Calculated properties

At the GGA-PBEsol level, a (11-20)-oriented surface of Pb₂SnSe₃ (P-3m1) (8.5 Å thin film) shows an electron affinity (EA) of 3.74 eV.